MgHg4STe2Se2 in Pm
functional: B3LYP
remark: doubtful: it includes the strain energy of another functional's geometry
mixing enthalpy with respect to R3m MgHg4SSe4 and R3m MgHg4STe4: 8.510 meV per atom